[GGA-PBEsol] rock-salt calcium selenide: shear modulus (Hill average) = 34.71 GPa, Young's modulus (Hill average) = 85.21 GPa, elastic constant C11 = 118.7 GPa, elastic constant C12 = 18.86 GPa, elastic constant C44 = 27.12 GPa, Poisson's ratio (Hill average) = 0.228
[r²SCAN] tetragonal GaCo2Nb (space group P4/mmm): density of states within about 0.2 eV of the Fermi level = 0.641 states/eV per atom, mean Fermi velocity = 4.275 10⁵ m/s